Simulation summary

compound & space group & method & result \\
\hline
NaBiPd2F8 & I422 & r2SCAN & ab-plane effective electron mass 2.6 mₑ; m$_{e}$* along c 0.92 mₑ \\
Fe-langasite Sr$_{3}$Fe$_{3}$TaSi$_{2}$O$_{14}$ & - & r2SCAN+U & ab-plane effective electron mass 13 mₑ; m$_{e}$* along c 14 mₑ \\
LaAgSe2 & Cc & r2SCAN+rVV10 & electron effective mass m$_{e}$* at 9° from the (001) normal 0.28 mₑ; electron mass 9° off the a-axis 0.49 mₑ; electron mass parallel to the b-axis 0.60 mₑ \\
Tl2PdI2Br2 & Pmm2 & r2SCAN+rVV10 & electron mass parallel to the b-axis 0.44 mₑ; m$_{e}$* along c 0.44 mₑ; a-axis electron effective mass 3.1 mₑ \\
NaSmTe$_{2}$ & R$\bar{3}$m & r2SCAN+rVV10 & ab-plane effective electron mass 0.39 mₑ; m$_{e}$* along c 0.58 mₑ \\
Mg$_{2}$AsH & P2$_{1}$/m & r2SCAN & electron mass parallel to the b-axis 0.34 mₑ; effective electron mass at 14° to the c direction 0.35 mₑ; m$_{e}$* at 14° from the (100) plane normal 0.70 mₑ \\
pentasilver orthoperiodate (Ag$_{5}$IO$_{6}$) & R$\bar{3}$c & r2SCAN & ab-plane effective electron mass 0.49 mₑ; m$_{e}$* along c 0.61 mₑ \\
Li$_{2}$CaMoF$_{8}$ & I$\bar{4}$ & r2SCAN+U & ab-plane effective electron mass 6.1 mₑ \\
Cs2Na2USe4 & C2/m & r2SCAN+rVV10 & conduction-band effective mass at 22° from [101] 37 mₑ; electron mass parallel to the b-axis 38 mₑ \\
Rb$_{3}$ScCr$_{2}$Se$_{6}$ & C2/m & r2SCAN+rVV10 & electron mass 14° off the a-axis 1.2 mₑ; electron mass parallel to the b-axis 1.7 mₑ; electron effective mass m$_{e}$* at 14° from the (001) normal 3.7 mₑ \\
MgPH & C2 & r2SCAN & electron mass 11° off the a-axis 0.39 mₑ; electron mass parallel to the b-axis 0.41 mₑ; electron effective mass m$_{e}$* at 11° from the (001) normal 1.2 mₑ \\
Ca$_{2}$ScUS$_{6}$ & P2$_{1}$/c & r2SCAN & m$_{e}$* along c 2.0 mₑ; electron mass parallel to the b-axis 2.8 mₑ; electron effective mass m* parallel to the reciprocal axis a* 21 mₑ \\
Rb2NaTl3Cl6 & C2/m & r2SCAN+rVV10 & electron mass 6° off the a-axis 0.47 mₑ; electron mass parallel to the b-axis 0.50 mₑ; electron effective mass m$_{e}$* at 6° from the (001) normal 0.67 mₑ \\
Rb$_{2}$YBiTe$_{4}$ & P2/m & r2SCAN+rVV10 & electron mass parallel to the b-axis 0.16 mₑ; electron mass 5° off the a-axis 0.33 mₑ; electron effective mass m$_{e}$* at 5° from the (001) normal 0.85 mₑ \\
Sr$_{2}$YFe$_{3}$O$_{8}$ & P4/mmm & r2SCAN+U & ab-plane effective electron mass 2.3 mₑ; m$_{e}$* along c 36 mₑ \\
Sr$_{3}$IrO$_{6}$ & P2$_{1}$/c & r2SCAN & electron mass parallel to the b-axis 0.85 mₑ; a-axis electron effective mass 1.1 mₑ; electron effective mass perpendicular to the ab plane 30 mₑ \\
K$_{3}$Sc$_{2}$InO$_{6}$ & C2/m & r2SCAN & electron mass 2° off the a-axis 0.46 mₑ; electron mass parallel to the b-axis 0.47 mₑ; electron effective mass m$_{e}$* at 2° from the (001) normal 0.65 mₑ \\
BaCuFeCmO$_{5}$ & P4mm & r2SCAN+U & ab-plane effective electron mass 0.72 mₑ \\
LiDyS2 & R-3m & r2SCAN & ab-plane effective electron mass 0.44 mₑ; m$_{e}$* along c 0.55 mₑ \\
ZnScGaO$_{4}$ & R3m & r2SCAN & ab-plane effective electron mass 0.36 mₑ; m$_{e}$* along c 0.40 mₑ \\
UP2S7 & Fddd & r2SCAN+rVV10 & electron mass parallel to the b-axis 26 mₑ; a-axis electron effective mass 35 mₑ \\
GeNTe & Cm & r2SCAN+rVV10 & a-axis electron effective mass 0.26 mₑ; electron mass parallel to the b-axis 0.27 mₑ; electron effective mass perpendicular to the ab plane 5.6 mₑ \\
MgSiO3 post-perovskite & Cmcm & r2SCAN & a-axis electron effective mass 0.32 mₑ; m$_{e}$* along c 0.44 mₑ; electron mass parallel to the b-axis 0.48 mₑ \\
RaSr$_{4}$Ti$_{5}$O$_{15}$ & P4/mmm & r2SCAN & ab-plane effective electron mass 0.69 mₑ; m$_{e}$* along c 0.82 mₑ \\
TlBeInF$_{4}$ & P2$_{1}$/m & r2SCAN & electron mass parallel to the b-axis 0.63 mₑ; effective electron mass at 4° to the c direction 0.68 mₑ; m$_{e}$* at 4° from the (100) plane normal 5.2 mₑ \\
Cs2LiIn3F12 & R-3m & r2SCAN & ab-plane effective electron mass 0.60 mₑ; m$_{e}$* along c 0.63 mₑ \\
Sn$_{15}$Os$_{3}$O$_{14}$ & Cm & r2SCAN & electron mass parallel to the b-axis 0.70 mₑ; m$_{e}$* at 8° from the (100) plane normal 1.0 mₑ; effective electron mass at 8° to the c direction 3.2 mₑ \\
gadolinium digermanate (Gd$_{2}$Ge$_{2}$O$_{7}$) & P4$_{1}$2$_{1}$2 & r2SCAN & ab-plane effective electron mass 0.56 mₑ; m$_{e}$* along c 0.40 mₑ \\
LaPaV$_{2}$O$_{8}$ & I$\bar{4}$ & r2SCAN & ab-plane effective electron mass 3.9 mₑ; m$_{e}$* along c 5.1 mₑ \\
UOICl & R3m & r2SCAN+rVV10 & ab-plane effective electron mass 3.2 mₑ \\
RbSr2PuBr8 & P2/m & r2SCAN+rVV10 & conduction-band effective mass at 3° from [101] 15 mₑ \\
Li$_{4}$CuNi$_{3}$O$_{8}$ & C2/m & r2SCAN+U & electron mass parallel to the b-axis 2.9 mₑ; effective electron mass at 4° to the c direction 3.2 mₑ; m$_{e}$* at 4° from the (100) plane normal 8.7 mₑ \\